We ran r2SCAN meta-GGA on Ti-site Ga (Ga_Ti) in ZrTi2N4 (Cmcm, no. 63) (1 in 12) and found that its density of states within about 0.4 eV of the Fermi level is 0.127 states/eV per atom. We ran r2SCAN meta-GGA on a neutral Mg vacancy (V_Mg) in half-Heusler MgPtSn (24-atom cell) and found that its density of states within about 0.4 eV of the Fermi level is 0.441 states/eV per atom. When Ge-site In (In_Ge) (9-fold site) in ScNi6Ge4 (P-6m2, no. 187) (1 in 12) is calculated with HSE06 hybrid DFT (remark: doubtful: the average over energy may be far from the value at the Fermi level itself, and can even change the other way), the density of states within about 0.4 eV of the Fermi level is 0.354 states/eV per atom. When a neutral Nb vacancy (V_Nb) (site 2 of 3) in Ti4Nb3 (P21/m, no. 11) (28-atom cell) is calculated with vdW-DF3-opt1, the density of states within about 0.4 eV of the Fermi level is 1.508 states/eV per atom. When Y6Pd4MgGa (I4/mmm, no. 139) is calculated with AM05, the density of states within about 0.4 eV of the Fermi level is 0.706 states/eV per atom. We ran r²SCAN+SOC on Ti-site Ta (Ta_Ti) in TiNb6Ga (Amm2, no. 38) (1 in 4) and found that its density of states within about 0.4 eV of the Fermi level is 0.983 states/eV per atom. When a neutral O vacancy (V_O) (site 4 of 4) in TiRu3O8 (P2/m, no. 10) (48-atom cell) is calculated with HSE06 hybrid DFT, the density of states within about 0.4 eV of the Fermi level is 0.236 states/eV per atom. When HfSb2 (Pnnm) is calculated with r2SCAN meta-GGA, the density of states within about 0.4 eV of the Fermi level is 0.261 states/eV per atom. When a neutral Al vacancy (V_Al) (next to 8 Cu) in RuNiCu8Al2 (P3m1, no. 156) (36-atom cell) is calculated with r²SCAN+SOC, the density of states within about 0.4 eV of the Fermi level is 0.539 states/eV per atom. We ran HISS on Se-site Cl (Cl_Se) in CaYSe2 (R-3m, no. 166) (1 in 14) and found that its density of states within about 0.4 eV of the Fermi level is 0.309 states/eV per atom. We ran SOGGA on a neutral Sn-on-La antisite (next to 1 P, 2 Sn and 3 Te) in La4SnPTe2 (P2/m) (32-atom cell) and found that its density of states within about 0.4 eV of the Fermi level is 0.361 states/eV per atom. We ran MS-B86bl on Zr-site Sn (Sn_Zr) (next to 2 C and 4 N) in HfZrCN (P4mm, no. 99) (1 in 12) and found that its density of states within about 0.4 eV of the Fermi level is 0.228 states/eV per atom.